First-principles data

When the reaction O-H* + Ru(tmm)(CO)3 → O-Ru(CO)3(tmm·H)* (Ru(tmm)(CO)3 = tricarbonyl(trimethylenemethane)ruthenium) at a full inhibitor layer of aniline (bound by aniline + OH* → C6H6N* + H2O; 4.2 per nm²) on a-HfO2 slab with 6.7 surface OH per nm² (1.19 nm² slab cell, gas phase at 10 Pa) is calculated with transition-state theory on ωB97M-V//r2SCAN+rVV10 (remark: not checked against measurements; from a constrained structure, not a true saddle; one patch of a glass that a learned potential made; the final products' energy is unknown; with estimated vibrations), the common logarithm of the net per-site reaction rate in s⁻¹ at 150 °C, competition from other reactions ignored is -52.8, the common logarithm of the net per-site reaction rate in s⁻¹ at 250 °C, competition from other reactions ignored is -43.1 and the common logarithm of the net per-site reaction rate in s⁻¹ at 350 °C, competition from other reactions ignored is -36.4.
We ran ωB97M-V/SMD//B3LYP-D4 on the first transition state in the aqueous cleavage of the Si-H bond of SiH(GeH3)F-H (a cluster model of SiGe) by HF2⁻ (3 further explicit waters, etchant at 1 mol/L, associative path; at this point: Si-F forms and H transfer) and found that its WBI of the Si–H bond to the leaving group is 0.92, its intrinsic atomic orbital partial charge on the central silicon atom is 0.95 e, its IAO-derived partial atomic charge on the H being displaced is -0.17 e and its Wiberg bond index (WBI) for the incipient Si–F bond is 0.18.
When a substitutional Se impurity (Se_Ge) in diamond-cubic Ge (with 1 × 10²⁰ cm⁻³ of charge-neutral defects) is calculated with PBEsol (partly with r2SCAN force constants) + T-matrix and Boltzmann transport (remark: the same calculation in r2SCAN missed its lab check; rough, as its electronic state depends on the k-points; the host's gap nearly or wholly closes in this functional; the force constants are rough), the average phonon-defect relaxation rate 1/τ at 0.5 THz, force-constant change only is 0.10 ns⁻¹, the average phonon-defect relaxation rate 1/τ at 1 THz, force-constant change only is 2.2 ns⁻¹, the average phonon-defect relaxation rate 1/τ at 1.5 THz, force-constant change only is 26 ns⁻¹, the average phonon-defect relaxation rate 1/τ at 2 THz, force-constant change only is 48 ns⁻¹, the average phonon-defect relaxation rate 1/τ at 3 THz, force-constant change only is 34 ns⁻¹ and the average phonon-defect relaxation rate 1/τ at 4 THz, force-constant change only is 25 ns⁻¹.
We ran r2SCAN on an O atom (bonded to 1 In, 1 Ga and 2 Zn; 2.48 Å from the defect) at interstitial H (charge -1; as a hydroxyl; nearest metals Zn at 2.4 Å, Zn at 2.5 Å, Ga at 2.5 Å, Zn at 2.9 Å and Zn at 3.1 Å) in amorphous InGaZnO4 quenched at 270 K/ps (remark: such values missed their lab check; a learned potential made the glass; metals trap two of the electrons, and in HSE06 such forms are almost never as stable as charge +1) and found that its ¹⁷O C_Q is 2.49 MHz and its quadrupole asymmetry parameter η is 0.41.
When an O atom (neighbours In at 2.02 Å (which has 4 O), In at 2.04 Å (5 O), In at 2.27 Å (6 O)) in indium zinc oxide (amorphous, 1 In per 1 Zn) (defect-free, melt-quenched sample 2) is calculated with r2SCAN (remark: not checked against measurements; a learned potential made the glass), the initial-state O 1s core-level binding energy shift relative to the O average in the defect-free film is 0.08 eV.
When an O atom (bonded to 4 In; 2.77 Å from the defect) at an O vacancy (charge +2; the missing O was bonded to 3 In; nearest metals In at 2.5 Å, In at 2.7 Å, In at 2.8 Å, In at 2.9 Å and In at 3.6 Å) in amorphous In2O3 is calculated with r2SCAN (remark: not checked against measurements; a learned potential made the glass; without the cell's charged background, about 0.2 eV higher per unit of positive charge; with the core hole its sign may differ), the initial-state O 1s core-level binding energy shift relative to the O average in the defect-free film is 0.19 eV and the O 1s binding energy shift without final-state effects, relative to the same atom in the absence of the defect is 0.38 eV.
When the reaction Rh(EtCp)* + O* → Rh* + cyclo[C(CH2CH3)(O)CHCHCHCH]* on Rh(111) is calculated with r2SCAN+rVV10//rev-vdW-DF2 (remark: this method puts whole depositions too far uphill; the slab's lower magnetic state isn't used), the reaction energy E_rxn, non-interacting separate adsorbates is 1.28 eV.
When wurtzite AlN with 8.33% Ga on the cation sublattice (σ = 0, monodomain, single SQS configuration, Al44Ga4N48) is calculated with LDA (remark: not checked against measurements), the e33 is 1.54 C/m², the e31 is -0.64 C/m², the e15 is -0.37 C/m² and the e31,f is -1.10 C/m².
We ran scalar-relativistic ωB97M-V on the Rh–Re pair (neutral atoms, isolated) (ΔE = E_pair − ΣE_atom, lowest electronic state identified) (remark: not checked against measurements) and found that its V(r = 0.9 Å) is 391.3 eV and its V(r = 1 Å) is 233.5 eV.
We ran rev-vdW-DF2 on the band of the twist of SiH2 bonded to two Si (2 modes per cell) at the reacting site before the step H* + H* → H2(g) (with one atom from each of two neighbouring top atoms that aren't dimerised (SiH-H and SiH-H); each site atom also has an outer H) on H-capped (001) face of silicon with 2×1 periodicity (cell area 2.4 nm²) (remark: not checked against measurements) and found that its IR intensity per cell from the dynamic dipole normal to the surface is 0.0 km/mol.
When Na on Ga's site in wurtzite GaN in P63mc (in its lowest form at each charge) is calculated with DD-r2SCAN (remark: not checked against measurements), the relaxation volume for q = -2, EF at the VBM is 8.3 Å³, the relaxation volume at charge -2, Fermi level at the bottom of the conduction band is -3.7 Å³, the sensitivity of the defect formation energy to biaxial tensile strain in the (001) plane, charge state -2, electron chemical potential at the VBM is -135 meV/% and the dE^f/dε under [100] uniaxial tension, charge state -2, EF = EV is -45 meV/%.
We ran r2SCAN+rVV10//rev-vdW-DF2 on the step in which adsorbed CHCHCHCHCCHC and adsorbed O react to give adsorbed CHCCHCHCCHC and adsorbed OH on Ru(10-11) (remark: not checked against measurements) and found that its reaction energy E_rxn, non-interacting separate adsorbates is 0.11 eV.
When an O atom (bonded to 1 In and 2 Zn at 1.89 to 2.12 Å) in indium zinc oxide (amorphous, 1 In per 3 Zn) (defect-free, melt-quenched sample 4) is calculated with LAK on r2SCAN geometries (remark: such values missed their lab check; a learned potential made the glass), the ¹⁷O C_Q is -3.46 MHz.
We ran PBEsol on As at the Al position (As_Al) in cubic AlP (neutral charge state) (remark: from a small supercell, whose images affect the defect strongly) and found that its As–P distance to the 4 nearest P neighbors is 2.49 angstrom and its k_stretch(As–P) for the 4 nearest P atoms is 4.1 eV/Å².
When the gas-phase dissociation GeMeBr3⁻ → GeBr3 + CH3⁻ is calculated with ωB97M-V//ωB97X-D3(BJ) (remark: not checked against measurements), the dissociation energy at 0 K is 4.72 eV.
When the gas-phase reaction cyclo[CH(CH2CH3)CH2CH2CH2CH2CH2] → cyclo[C(CH2CH3)CH2CH2CH2CH2CH] + H2 is calculated with r2SCAN+rVV10//ωB97M-V (remark: the same calculation in ωB97M-V missed its lab check on main-group barriers), the activation enthalpy ΔH‡ at 298 K, one step is 415.5 kJ mol⁻¹.